Calculated properties

## beta-tin Si, neutral single vacancy, vs. pure elements, 32 atoms/cell
PET-OMat-S (machine-learned potential) results
formation energy E_f: 0.89 eV
lab value: Si (Fd-3m): vacancy formation energy 3.6 eV (error 0.2 eV)

## MoNbSe3Te [P3m1, No. 156], neutral antisite Mo on the Se sublattice (site 2 of 3), (0001) biaxial strain ε = +0.8% (indexed on the ordered crystal's axes), 24 atoms per cell, elemental reference states
rev-vdW-DF2 results
formation energy E_f: 3.59 eV

## InGa3N4 [P3m1], neutral N vacancy (site 3 of 4), 32-atom cell, from the pure elements
SevenNet-0 (machine-learned potential) results
formation energy E_f: 2.97 eV

## InGaAlAs3 [Imm2], neutral As vacancy (next to 2 Al and 2 In), 30-atom cell, from the pure elements
LDA results
remark: doubtful: it includes the strain energy of another functional's geometry
formation energy E_f: 3.17 eV